compound; symmetry; case; functional; remark; result
α-cristobalite SiO2(101) surface with 4.9 single silanol groups per nm²; -; "band of the rock of CH3 bonded to N (the 3rd highest in wavenumber of 3 such; 4 modes per cell) at the reacting site after the step O-H* + HfCp(NMe2)3 → O-Hf(C5H5)(NMe2)2* + HNMe2, A_cell = 1.6 nm²"; GGA-PBEsol; "such values missed their lab check in r2SCAN+rVV10; the product may have lower forms"; intensity-weighted mean harmonic frequency 1038 cm⁻¹
4H-carborundum; P63mc; Ta(i) defect, 4H polytype, +3 charge state, defect concentration 1×10²⁰ cm⁻³, free-carrier scattering neglected; HSE06 (partly with r2SCAN force constants) + T-matrix and Boltzmann transport; "the same calculation in r2SCAN missed its lab check on dopants that give free carriers; the defect's scattering is probably a little low; from a small supercell, whose images affect the defect strongly"; "300 K lattice thermal conductivity k_⊥c 105 W/m·K; κ_L ∥ c at 300 K 93.0 W/m·K"